| Crystal | Theory | Remark | Result |
|---|---|---|---|
| RuAl(110) on top of Al-terminated LiAlO₂(101) | r2SCAN+rVV10 | this method failed a lab check: a work of adhesion's change between two substrates | work of separation 1.75 J/m²; work of adhesion (at most twice the metal's surface energy) 1.75 J/m²; contact angle 111 degrees |
| ZnSe(110) (F-43m) deposited on CuAlSe₂(110) (I-42d) | r2SCAN+rVV10 | - | work of separation 1.12 J/m²; shortest distance across 2.37 Å; interface dipole -0.308 eV |
| film of HfSe₃(001) (P2₁/m) on VS₄(010) (C2/c) | r2SCAN+rVV10 with HSE06 band edges | - | valence offset (film less substrate) -0.0456 eV; conduction offset (film less substrate) -0.778 eV |
| NbN(10-10) (P-6m2) deposited on W(110) (Im-3m), coincidence cell 2 | r2SCAN+rVV10 | - | work of separation 3.89 J/m²; shortest distance across 2.00 Å; contact potential 0.557 eV |
| Cu(110) (Fm-3m) deposited on PtO₂(010) (Pnnm) | r2SCAN+rVV10 | this method failed a lab check: work of separation | work of separation 3.23 J/m² |
| In2Se3-oct/GaSe van der Waals heterostructure | r2SCAN+rVV10 | - | binding energy 12.5 meV/Å²; spacing 3.50 Å; interface dipole 0.161 eV |
| Cu(110) (Fm-3m) deposited on Rb₂TeCl₆(110) (Fm-3m) | r2SCAN+rVV10 | - | shortest distance across 2.24 Å; interface dipole 0.594 eV |
| GaTe/PtTe₂ van der Waals heterostructure | HSE06 with r2SCAN's spin-orbit shift | - | calculated lower sheet's gap 0.646 eV; calculated upper sheet's gap 2.11 eV |
| Fm-3m Ni(100) on P42/mnm MnF2(100) | r2SCAN+rVV10 | - | shortest distance across 1.96 Å; interface dipole -0.688 eV |
| WTeSe/SnSe van der Waals heterostructure | HSE06 with r2SCAN's spin-orbit shift | - | calculated lower sheet's gap 1.51 eV; calculated upper sheet's gap 1.49 eV |
| ZrO₂(111) (Fm-3m) deposited on Cs₂SnCl₆(111) (Fm-3m) | r2SCAN+rVV10 | - | work of separation 0.382 J/m²; shortest distance across 3.08 Å; interface dipole 0.879 eV |
| InSe(0001) (R3m) deposited on Ag₂O₃(110) (Fdd2) | r2SCAN+rVV10 | - | work of separation 1.01 J/m²; shortest distance across 1.72 Å; interface dipole -1.44 eV |